Formula & Case & Method & Result \\
\hline
gas-phase silylation Al(CH3CH(CH3)O)(CH3)2 + Si2H6 → Al(CH3CH(CH3)O)(SiH3)(CH3) + SiH3CH3 & - & ωB97X-D3(BJ) & Al-Si distance (new bond in the first product) 2.44 Å; Al-Si Mayer bond order (new bond in the first product) 0.92; Hirshfeld charge on the Al in the first product 0.52 e; Si-C distance (new bond in the second product) 1.87 Å; Si-C Mayer bond order (new bond in the second product) 1.10; Hirshfeld charge on the Si in the second product 0.31 e \\
AlCl3 + SiHCl3 → Al(SiCl3)Cl2 + HCl (silylation, gas phase) & - & ωB97X-D3(BJ) & Al-Si distance (new bond in the first product) 2.41 Å; Al-Si Mayer bond order (new bond in the first product) 0.87; Hirshfeld charge on the Al in the first product 0.46 e; H-Cl distance (new bond in the second product) 1.28 Å; H-Cl Mayer bond order (new bond in the second product) 0.99 \\
the gas-phase silylation Al(CH3)2Cl + Si2H6 → Al(SiH3)(CH3)2 + SiH3Cl & - & ωB97X-D3(BJ) & Al-Si distance (new bond in the first product) 2.45 Å; Al-Si Mayer bond order (new bond in the first product) 0.90; Hirshfeld charge on the Al in the first product 0.51 e; Si-Cl distance (new bond in the second product) 2.05 Å; Si-Cl Mayer bond order (new bond in the second product) 1.13; Hirshfeld charge on the Si in the second product 0.34 e \\
gaseous Al(SiH3)3⁻ & doublet, anion of: tris(silyl)aluminium & ωB97X-D3(BJ) & Al-Si distance (center to ligand) 2.451 Å; Si-Al-Si angle 111 degrees \\
gaseous Al(SiH3)⁺ & doublet, cation of: (silyl)aluminium & ωB97X-D3(BJ) & Al-Si distance 2.576 Å \\